## o-HfO$_2$ [Pca2$_1$], pair made of O-site N and H in an interstitial position, charge +1, spin 1/2, on the O site with 3 Hf at a mean 2.10 Å, about C1 symmetry, nucleus: O with 4 Hf at 2.12 to 2.31 Å, 2.56 Å from the atom with the most spin
HSE06 hybrid DFT results
remark: this charge is never the stable one; the electron may be partly the host's own
¹⁷O A-tensor eigenvalue of smallest magnitude: -2.84 MHz
¹⁷O HFC principal value A$_{ii}$ (second largest in magnitude): -2.98 MHz
largest-magnitude principal value of the ¹⁷O hyperfine tensor: -18.7 MHz
core-polarization contribution to the ¹⁷O isotropic hyperfine coupling constant: 4.16 MHz

## monoclinic ZrO$_2$ [P2$_1$/c], pair made of O-site F and Zr-site Ti, charge 0, spin 1/2, on the O site with 3 Zr at a mean 2.09 Å, about C1 symmetry, nucleus: O with 1 Ti at 2.03 Å and 2 Zr at 2.05 to 2.11 Å, 2.03 Å from the atom with the most spin
HSE06 hybrid DFT results
¹⁷O A-tensor eigenvalue of smallest magnitude: -0.29 MHz
¹⁷O HFC principal value A$_{ii}$ (second largest in magnitude): 5.32 MHz
largest-magnitude principal value of the ¹⁷O hyperfine tensor: 6.77 MHz
core-polarization contribution to the ¹⁷O isotropic hyperfine coupling constant: 0.09 MHz

## alpha-Al$_2$O$_3$, Al-site Pt, charge -1, spin 1, about C3 symmetry, nucleus: O with 3 Al at 1.79 to 1.92 Å and 1 Pt at 2.09 Å, 2.09 Å from the atom with the most spin, mean of 3 alike
HSE06 hybrid DFT results
¹⁷O A-tensor eigenvalue of smallest magnitude: -24.4 MHz
¹⁷O HFC principal value A$_{ii}$ (second largest in magnitude): -24.7 MHz
largest-magnitude principal value of the ¹⁷O hyperfine tensor: -50.4 MHz
core-polarization contribution to the ¹⁷O isotropic hyperfine coupling constant: 6.33 MHz

## ordered Hf$_{0.5}$Zr$_{0.5}$O$_2$ [Pc], pair made of O-site F and Hf-site Ti, polar orthorhombic phase, Hf and Zr in alternate (001) planes, charge +2, spin 1/2, on the O site with 1 Hf and 2 Zr at a mean 2.11 Å, about C1 symmetry, nucleus: O with 2 Hf at 2.02 to 2.20 Å and 1 Zr at 2.15 Å, 4.99 Å from the atom with the most spin
HSE06 hybrid DFT results
¹⁷O A-tensor eigenvalue of smallest magnitude: -0.03 MHz
¹⁷O HFC principal value A$_{ii}$ (second largest in magnitude): -0.07 MHz
largest-magnitude principal value of the ¹⁷O hyperfine tensor: -8.41 MHz
core-polarization contribution to the ¹⁷O isotropic hyperfine coupling constant: 2.24 MHz